First-principles data

Calculations on an N atom (in C4H12HfN2; bonded to 2 C and Hf) of the adsorbed product of the step Hf(NMe2)3* → Hf(NMe2)2* + NMe2* (earlier: Hf(NMe2)4 dissociates at its bond to NMe2) on bare, unpassivated amorphous InGaZnO4 (coverage 0.86 per nm²) with HSE06 ΔSCF on r²SCAN+rVV10 geometries (remark: its lab check passed, but had no case like this; one small patch, and a learned potential made the glass; the product may have lower forms) yield a N 1s binding energy (referenced to the vacuum level of the adsorbate-free surface, calibrated to one measured line) of 403.16 eV.
Calculations on a surface N atom (bonded to 2 Si, and to Pt of the adsorbate; 0.1 Å below the adsorbate-free surface's top heavy atom) beside intact adsorbed Pt(MeCp)Me3 on bare β-Si3N4 (0001) surface (coverage 0.67 per nm²) with HSE06 ΔSCF on r²SCAN+rVV10 geometries (remark: its lab check passed, but had no case like this; the surface is metastable, as it has a lower form; partly dissociated, with a bond stretched by over 18%; at best metastable, as a reacted form is lower) yield a N 1s binding energy (referenced to the vacuum level of the adsorbate-free surface, calibrated to one measured line) of 401.77 eV and a N 1s CLS relative to the substrate component of -0.89 eV.
With HSE06 ΔSCF on r²SCAN+rVV10 geometries, we obtain for an N atom (bonded to 3 H, and to Hf of the surface; donating an H bond to O) of intact adsorbed NH3 on clean monoclinic HfO2(001) surface (coverage 0.95 per nm²) (remark: its lab check passed, but had no case like this; the surface is metastable, as it has a lower form) a N 1s binding energy (referenced to the vacuum level of the adsorbate-free surface, calibrated to one measured line) of 406.07 eV.